First-principles data

Crystal & Space group & Method & Calculated band gap [eV] \\
\hline
Si5C3 & I-42m & LC-ωPBE & 5.5 \\